Simulation summary

Calculations on Al1 N1 with HSE06+D3 yield a computed least direct gap of 5.83 eV, a density of 3.36 g/cm³ and an energy above competing phases of -1569 meV/atom. Experiment gives it a band gap of 6.02 eV and a density of 3.26 g/cm³ (wurtzite, 300 K).